Computed values

At the r2SCAN+SOC level, a Ti atom occupying a Nb lattice site (Ti(Nb)) in HfNb2Mo3 (P4/mmm, no. 123) (on 1 of 8 sublattice sites) (remark: doubtful: it includes the strain energy of another functional's geometry) shows a substitution energy of 0.25 eV.

According to MACE-MPA-0+D3(BJ) (machine-learned potential), a Rh atom occupying an Ir lattice site (Rh(Ir)) in Cs3IrO4 (I4/mmm, no. 139) (on 1 of 4 sublattice sites) has a substitution energy of 1.05 eV.

At the HSE06 level, a Br atom occupying a S lattice site (Br(S)) (site 2 of 2) in Y4CSeS2 (P2/m, no. 10) (on 1 of 8 sublattice sites) shows a substitution energy of 1.21 eV.

According to OFR2, a W atom occupying a Mo lattice site (W(Mo)) in MoNi5 (F-43m, no. 216) (on 1 of 4 sublattice sites) (remark: doubtful: it includes the strain energy of another functional's geometry) has a substitution energy of -0.10 eV.